First-principles data

DFT (LDA) predicts that B₅P₂AsBi₂ (space group P1, triclinic) has a reciprocal of the direction-averaged inverse hole effective mass of 0.362 mₑ. WC gives PbCd₃Se₂S₂ (space group Pmm2, orthorhombic) (remark: doubtful) a reciprocal of the direction-averaged inverse hole effective mass of 1.405 mₑ. MS2 predicts that ScAl2In3N6 (space group P31m) has a reciprocal of the direction-averaged inverse hole effective mass of 0.525 mₑ and a ΔH_mix relative to AlInN₂ (P3m1) and ScInN₂ (P3m1) of -12.26 meV per atom. DFT (PBEsol) predicts that BaSr3SeTe3 (space group Amm2) has a reciprocal of the direction-averaged inverse hole effective mass of 0.388 mₑ, a Hill shear modulus of 21.88 GPa, a Hill-averaged Young's modulus of 54.73 GPa, a ΔH_mix relative to Ba₄SeTe₃ (Cmmm) and Sr₄SeTe₃ (Cmmm) of 4.505 meV per atom, a Poisson's ratio (Hill) of 0.251 and a longitudinal wave velocity of the polycrystalline aggregate of 3.635 km s⁻¹. LAK gives MgTe (space group Fm-3m) (remark: doubtful) a reciprocal of the direction-averaged inverse hole effective mass of 0.478 mₑ. r²SCAN+D3(BJ) predicts that In₃SeF₇ (space group P3m1, trigonal) (remark: doubtful) has a reciprocal of the direction-averaged inverse hole effective mass of 2.533 mₑ. r²SCAN+rVV10 gives a 2D sheet of CrSeI (space group P2₁/m, monoclinic) (1 monolayer) a reciprocal of the direction-averaged inverse hole effective mass of 1.235 mₑ and a highest spin magnetic moment among all atomic sites of 3.091 μ_B. r²SCAN+D3(BJ) predicts that In4Ga2Te3Se3 (space group Cm) has a reciprocal of the direction-averaged inverse hole effective mass of 0.235 mₑ. DFT (r2SCAN) gives Mg₂Zn₃Se₄Te (space group R3m, rhombohedral) a reciprocal of the direction-averaged inverse hole effective mass of 0.468 mₑ. HISS predicts that BaPtTeO6 (space group P312) (remark: doubtful) has a reciprocal of the direction-averaged inverse hole effective mass of 5.841 mₑ. r²SCAN+D4 predicts that chalcopyrite CdSiAs₂ has a reciprocal of the direction-averaged inverse hole effective mass of 0.161 mₑ. DFT (r2SCAN) predicts that FrLiZnSe₂ (francium lithium zinc selenide) (space group I4̄m2, tetragonal) has a reciprocal of the direction-averaged inverse hole effective mass of 0.578 mₑ. DFT (PBEsol) predicts that PdTl2Br4Cl2 (space group I4/mmm) (remark: doubtful: the gap is so narrow that the bands may be inverted) has a reciprocal of the direction-averaged inverse hole effective mass of 0.932 mₑ. vdW-DF-cx predicts that SrCa₂Mg₃O₆ (strontium calcium magnesium oxide) (space group C2/m, monoclinic) has a reciprocal of the direction-averaged inverse hole effective mass of 0.876 mₑ. r²SCAN+rVV10 predicts that Mg2Ga2S5 (space group P-3m1) has a reciprocal of the direction-averaged inverse hole effective mass of 0.828 mₑ. LAK gives Hf₂PdNiSi₂ (hafnium palladium nickel silicide) (space group R3m, rhombohedral) a reciprocal of the direction-averaged inverse hole effective mass of 0.585 mₑ. DFT (PBEsol) predicts that CaGe₂O₅ (space group Pbam, orthorhombic) (remark: doubtful) has a reciprocal of the direction-averaged inverse hole effective mass of 3.724 mₑ. DFT (PBEsol) gives KNa₃Cu₄S₄ (potassium sodium copper sulfide) (space group C2/m, monoclinic) (remark: doubtful: the gap is so narrow that the bands may be inverted) a reciprocal of the direction-averaged inverse hole effective mass of 0.171 mₑ. hybrid DFT (HSE06) gives Rb₂KNaPb₄Sb₄ (space group Cm, monoclinic) a reciprocal of the direction-averaged inverse hole effective mass of 0.302 mₑ and a ΔH_mix relative to RbKPb₂Sb₂ (P3m1) and RbNaPb₂Sb₂ (P3m1) of 3.461 meV per atom. DFT (PBEsol) gives LiBS₂ (space group I4̄2d, tetragonal) a reciprocal of the direction-averaged inverse hole effective mass of 0.475 mₑ, a Hill shear modulus of 37.45 GPa, a Hill-averaged Young's modulus of 95.91 GPa, a c11 of 137.5 GPa, a c12 of 32.52 GPa and a c13 of 59.82 GPa. DFT (r2SCAN) predicts that a sheet of Sn2ZnO3 (space group Pmn21) (2 layers) has a reciprocal of the direction-averaged inverse hole effective mass of 1.716 mₑ. MS2 predicts that Mg₂SnGe₂O₈ (space group C2/m, monoclinic) has a reciprocal of the direction-averaged inverse hole effective mass of 2.843 mₑ. DFT (PBEsol) gives SrAgSbSe3 (space group P21/m) (remark: doubtful) a reciprocal of the direction-averaged inverse hole effective mass of 0.735 mₑ. DFT (LDA) gives a 2D sheet of Mg₂Al₂Se₃Te₂ (space group P3̄m1, trigonal) (1 monolayer) a reciprocal of the direction-averaged inverse hole effective mass of 0.593 mₑ.